Calculations on tetragonal La2Pt3AgGe4 (P-4m2, #115) with DFT-r2SCAN yield an electronic density of states at the Fermi level N(EF) of 0.45 per eV per atom.
Calculations on tetragonal RhPdGa (I4mm, #107) with DFT-r2SCAN yield an electronic density of states at the Fermi level N(EF) of 0.50 per eV per atom.
With DFT-r2SCAN, we obtain for tetragonal YIr2Ga2 (I4/mmm, #139) an electronic density of states at the Fermi level N(EF) of 0.38 per eV per atom.
Calculations on cubic NiRhCuSb (F-43m, #216) with DFT-r2SCAN yield an electronic density of states at the Fermi level N(EF) of 0.60 per eV per atom.
With DFT-r2SCAN, we obtain for tetragonal YPt2In7 (I4/mmm, #139) an electronic density of states at the Fermi level N(EF) of 0.37 per eV per atom.
With DFT-r2SCAN, we obtain for RhPd2Pt (P63/mmc) an electronic density of states at the Fermi level N(EF) of 1.25 per eV per atom.
Calculations on ZrNb4Ir5 (P4/mmm) with DFT-r2SCAN yield an electronic density of states at the Fermi level N(EF) of 0.81 per eV per atom.
With DFT-r2SCAN, we obtain for rhombohedral ScNi3 (R-3m, #166) an electronic density of states at the Fermi level N(EF) of 0.81 per eV per atom.
With DFT-r2SCAN, we obtain for La6SnBi (P4/mmm) an electronic density of states at the Fermi level N(EF) of 1.31 per eV per atom.
Calculations on cubic MgIrZn2 (Fm-3m, #225) with DFT-r2SCAN yield an electronic density of states at the Fermi level N(EF) of 0.36 per eV per atom.
Calculations on monoclinic Pd3Pt3Ag2 (C2/m, #12) with DFT-r2SCAN yield an electronic density of states at the Fermi level N(EF) of 1.19 per eV per atom.
With DFT-r2SCAN, we obtain for khatyrkite (copper dialuminide) an electronic density of states at the Fermi level N(EF) of 0.32 per eV per atom.
Calculations on Chevrel-phase DyMo6Se8 with DFT-r2SCAN yield an electronic density of states at the Fermi level N(EF) of 0.51 per eV per atom.
With DFT-r2SCAN, we obtain for orthorhombic Mg6Ag5 (Immm, #71) an electronic density of states at the Fermi level N(EF) of 0.31 per eV per atom.
With DFT-r2SCAN, we obtain for monoclinic Pd4Pt7Sb (C2/m, #12) an electronic density of states at the Fermi level N(EF) of 1.16 per eV per atom.
With DFT-r2SCAN, we obtain for orthorhombic Mg5InGa2 (Imm2, #44) an electronic density of states at the Fermi level N(EF) of 0.37 per eV per atom.
Calculations on tetragonal Fe3Rh12Ga (P4/mmm, #123) with DFT-r2SCAN yield an electronic density of states at the Fermi level N(EF) of 0.82 per eV per atom.
With r²SCAN+rVV10, we obtain for hexagonal Cs6NbP4 (P6_3mc, #186) an electronic density of states at the Fermi level N(EF) of 0.66 per eV per atom.
With DFT-r2SCAN, we obtain for tetragonal YbZr2Ru3 (P4/mmm, #123) an electronic density of states at the Fermi level N(EF) of 0.82 per eV per atom.
Calculations on monoclinic Cu3Ga7Se12 (Cm, #8) with DFT-r2SCAN yield an electronic density of states at the Fermi level N(EF) of 0.018 per eV per atom.
With DFT-r2SCAN, we obtain for orthorhombic LaZn3In (Cmme, #67) an electronic density of states at the Fermi level N(EF) of 0.42 per eV per atom.
With DFT-r2SCAN, we obtain for tetragonal Ni5AlP (P4/mmm, #123) an electronic density of states at the Fermi level N(EF) of 0.15 per eV per atom.
Calculations on tetragonal LaPd2PtGe (I4mm, #107) with DFT-r2SCAN yield an electronic density of states at the Fermi level N(EF) of 0.50 per eV per atom.
Calculations on orthorhombic Ca2AlSi (Amm2, #38) with DFT-r2SCAN yield an electronic density of states at the Fermi level N(EF) of 0.29 per eV per atom.